Calculated properties

wurtzite gallium nitride, nearest-neighbor H$_\text{i}$–H$_\text{i}$ pair, charge 0, C3v symmetry, local vibrational mode: the 3rd highest of 3, mainly a rattling of the whole H2 molecule by HSE06 at r2SCAN's lattice → harmonic frequency 898 cm⁻¹
gaseous Mo(NCMe), name: (acetonitrile)molybdenum by ωB97X-D3(BJ) → stockholder (Hirshfeld) charge on Mo 0.34 e, Hirshfeld charge on the acetonitrile ligand -0.35 e, Hirshfeld atomic spin population of molybdenum 3.92, Hirshfeld spin population on the acetonitrile ligand 0.08
otherwise H-covered Si(110), reaction SnH3* → SnH* + H2(g) (elimination from an adsorbed fragment; the group's H leaves with one of its own H atoms) at two bonded surface atoms (Ge-SnH3 and Ge-H), 1.25 nm² cell by transition-state theory on ωB97M-V//r2SCAN+rVV10 (remark: not checked against measurements; a higher saddle may lie on the way; the surface rearranged as it relaxed) → log10 k (k in s⁻¹) at 400 °C 1.6, log10 k (k in s⁻¹) at 600 °C 4.2, log10 k (k in s⁻¹) at 800 °C 5.9, log10 k (k in s⁻¹) at 1000 °C 7.0
gaseous In(SiCl3)Cl2⁺, doublet, cation of: dichloro(trichlorosilyl)indium by ωB97X-D3(BJ) → In–Si interatomic distance 2.782 angstrom, In–Cl interatomic distance (central atom to ligand) 2.244 angstrom, angle between two In–Cl bonds 147 degrees, bond angle ∠(Cl–In–Si) 106 degrees